crystal & space group & system & method & remark & result \\
\hline
CoPdNi4B2 & Pm & - & hybrid DFT (HSE06) & - & electronic density of states near the Fermi level (within about 0.4 eV) 0.385 states/eV per atom; spin polarisation of the electronic states near the Fermi level -20.90 %; largest atomic spin magnetic moment 2.225 μB \\
Co$_{2}$PtNi$_{2}$Al$_{5}$ & #99 & neutral point defect Pt$_\text{Co}$ (site 2 of 2), 40-atom simulation cell & r²SCAN+rVV10 & doubtful & total spin magnetic moment of the cell 3.585 μB \\